## a-Al2O3 (7.2 OH/nm²), reaction O-H* + MoCl5 → O-MoCl4* + HCl at a full inhibitor layer of isopropanol (bound by iPrOH + OH* → C3H7O* + H2O; 3.6 per nm²), less one molecule per cell,, 1.11 nm² cell, gas at 10 Pa
transition-state theory on rev-vdW-DF2//r²SCAN+rVV10 results
remark: not checked against measurements; one patch of a glass that a learned potential made; the slab has a lower form; with estimated vibrations
log10(k/s⁻¹) from the adsorbed state at 400 °C: 7.8

## bare W(110), reaction Hf(NMe2)4 → C8H23HfN4* + H* (by C-H scission; Hf(NMe2)4 = tetrakis(dimethylamido)hafnium) at a full inhibitor layer of butylphosphonic acid (bound by BuPO3H2 → PC4H10O3* + ½ H2; 5.4 per nm²), less one molecule per cell,, 1.48 nm² cell, gas at 10 Pa
transition-state theory on optB88-vdW//r²SCAN+rVV10 results
remark: not checked against measurements; from a constrained structure, not a true saddle; the reference layer relaxed to a lower form; with estimated vibrations
log10(k/s⁻¹) from the adsorbed state at 250 °C: -32.9

## amorphous HfO2 with 6.7 OH per nm², reaction O-H* + Hf(NMe2)4 → O-Hf(NMe2)3* + HNMe2 (Hf(NMe2)4 = tetrakis(dimethylamido)hafnium) at a full inhibitor layer of bis(dimethylamino)dimethylsilane (bound by SiMe2(NMe2)2 + H* → SiC4H12N* + C2H7N; 1.7 per nm²), less one molecule per cell,, 1.19 nm² cell, gas at 10 Pa
transition-state theory on HSE06-D3(BJ)//r²SCAN+rVV10 results
remark: not checked against measurements; one patch of a glass that a learned potential made; other bonds change too; with estimated vibrations
log10(k/s⁻¹) from the adsorbed state at 250 °C: 10.5
log kb (base 10, backward reaction, s⁻¹) at 250 °C: 11.9
log10 of the reactive sticking probability at 250 °C: 0.0

## bare Mo(110), reaction Hf(NMe2)4 → Hf(NMe2)3* + NMe2* (Hf(NMe2)4 = tetrakis(dimethylamido)hafnium) at a full inhibitor layer of 3-hexyne (bound by hexyne → C6H9* + ½ H2; 3.3 per nm²), 1.54 nm² cell, gas at 10 Pa
transition-state theory on rev-vdW-DF2//r²SCAN+rVV10 results
remark: not checked against measurements; a structure isn't fully relaxed; from a constrained structure, not a true saddle; with estimated vibrations
log10(k/s⁻¹) from the adsorbed state at 250 °C: -24.2

## a-SiO2 (4.1 OH/nm²), reaction O-[C6H15Si]* + MoO2Cl2 → O-MoOCl2(O[C6H15Si])* at a full inhibitor layer of butyl(dimethylamino)dimethylsilane (bound by SiMe2(nBu)(NMe2) + H* → SiC6H15* + C2H7N; 2.1 per nm²), less one molecule per cell,, 1.45 nm² cell, gas at 10 Pa
transition-state theory on rev-vdW-DF2//r²SCAN+rVV10 results
remark: not checked against measurements; an unconfirmed saddle; one patch of a glass that a learned potential made; the slab has a lower form; with estimated vibrations
log10(k/s⁻¹) from the adsorbed state at 400 °C: 1.1

## disordered RuO2/Ru(0001) with 3.8 OH nm⁻², a stand-in for ruthenium's native oxide, reaction SiMe3(NMe2) → C5H14NSi* + H* (by C-H scission; SiMe3(NMe2) = (dimethylamino)trimethylsilane), 1.57 nm² cell, gas at 10 Pa
transition-state theory on optB88-vdW//r²SCAN+rVV10 results
remark: r2SCAN+rVV10 missed its lab check on sticking probabilities; includes a change of the surface's moments; includes a rearrangement of the surface; its electronic state is in doubt; one patch of a glass that a learned potential made; with estimated vibrations
log10(k/s⁻¹) from the adsorbed state at 250 °C: 3.6

## amorphous Si3N4 surface with 4.3 NH2 nm⁻² and 4.3 NH nm⁻², reaction N-H* + HfCp2Cl2 → N-Hf(C5H5)2Cl* + HCl (HfCp2Cl2 = dichlorobis(cyclopentadienyl)hafnium) at a full inhibitor layer of acetylacetone (enol) (bound by Hacac + NH2* → C5H7O2* + NH3; 3.4 per nm²), 1.16 nm² cell, gas at 10 Pa
transition-state theory on rev-vdW-DF2//r²SCAN+rVV10 results
remark: not checked against measurements; from a constrained structure, not a true saddle; its edge-sharing tetrahedra may be unusually reactive; one patch of a glass that a learned potential made; the slab has a lower form; with estimated vibrations
log10(k/s⁻¹) from the adsorbed state at 250 °C: -74.1

## clean (111) surface of copper, reaction OctSH → SH* + C8H17* (OctSH = 1-octanethiol), 1.48 nm² cell, gas at 10 Pa
transition-state theory on rev-vdW-DF2//r²SCAN+rVV10 results
remark: this method missed its lab check on sticking probabilities; with estimated vibrations
log10(k/s⁻¹) from the adsorbed state at 250 °C: 3.4

## clean TiN(100), reaction [C2H3O2]* + WF6 → F* + [C2H3O2]WF5* at a full inhibitor layer of acetic acid (bound by AcOH → C2H3O2* + ½ H2; 5.6 per nm²), 1.78 nm² cell, gas at 10 Pa
transition-state theory on optB88-vdW//r²SCAN+rVV10 results
remark: not checked against measurements; an unconfirmed saddle; its electronic state is in doubt; the adsorbed precursor is ionized, so this holds only at about one per cell; with estimated vibrations
log10(k/s⁻¹) from the adsorbed state at 400 °C: 5.0

## amorphous MoO3 slab with a surface OH density of 4.1 per nm², modeling the native oxide on molybdenum, reaction O-[C3H9Si]* + HfCl4 → O-HfCl3* + [C3H9Si]Cl at a full inhibitor layer of (dimethylamino)trimethylsilane (bound by SiMe3(NMe2) + H* → SiC3H9* + C2H7N; 2.7 per nm²), less one molecule per cell,, 1.46 nm² cell, gas at 10 Pa
transition-state theory on ωB97M-V//r²SCAN+rVV10 results
remark: not checked against measurements; one patch of a glass that a learned potential made; with estimated vibrations
log10(k/s⁻¹) from the adsorbed state at 250 °C: -6.1

## bare Ru(0001), reaction AlMe3 → C3H8Al* + H* (by C-H scission; AlMe3 = trimethylaluminium) at a full inhibitor layer of butanethiol (bound by BuSH → C4H9S* + ½ H2; 5.7 per nm²), 1.57 nm² cell, gas at 10 Pa
transition-state theory on optB88-vdW//r²SCAN+rVV10 results
remark: not checked against measurements; a higher saddle may lie on the way; from a constrained structure, not a true saddle; other bonds change too; the inhibitors move aside, over an unknown barrier; the top may be a constrained point on the way into the layer; with estimated vibrations
log10(k/s⁻¹) from the adsorbed state at 250 °C: -14.8

## amorphous TiO2 with 4.1 OH per nm², reaction Ru(tmm)(CO)3 → Ru(tmm)(CO)2* + CO (Ru(tmm)(CO)3 = tricarbonyl(trimethylenemethane)ruthenium) at a full inhibitor layer of pyridine (bound by pyridine + H* → C5H6N*; 1.4 per nm²), less one molecule per cell,, 1.46 nm² cell, gas at 10 Pa
transition-state theory on ωB97M-V//r²SCAN+rVV10 results
remark: not checked against measurements; an unconfirmed saddle; one patch of a glass that a learned potential made; with estimated vibrations
log10(k/s⁻¹) from the adsorbed state at 250 °C: -2.8

## hydroxylated m-ZrO2(-111) with 4.5 × 10¹⁴ bridging OH/cm², reaction SiMe2(NMe2)2 → SiMe2(NMe2)* + NMe2* (SiMe2(NMe2)2 = bis(dimethylamino)dimethylsilane), 1.33 nm² cell, gas at 10 Pa
transition-state theory on rev-vdW-DF2//r²SCAN+rVV10 results
remark: this method missed its lab check on sticking probabilities; a lower path may exist; includes a rearrangement of the surface; with estimated vibrations
log10(k/s⁻¹) from the adsorbed state at 250 °C: -2.5

## amorphous WO3 slab with a surface OH density of 4.1 per nm², modeling the native oxide on tungsten, reaction O-[C3H9Si]* + MoCl5 → O-MoCl4* + [C3H9Si]Cl at a full inhibitor layer of (dimethylamino)trimethylsilane (bound by SiMe3(NMe2) + H* → SiC3H9* + C2H7N; 2.7 per nm²), less one molecule per cell,, 1.46 nm² cell, gas at 10 Pa
transition-state theory on rev-vdW-DF2//r²SCAN+rVV10 results
remark: not checked against measurements; an unconfirmed saddle; one patch of a glass that a learned potential made; with estimated vibrations
log10(k/s⁻¹) from the adsorbed state at 400 °C: -6.6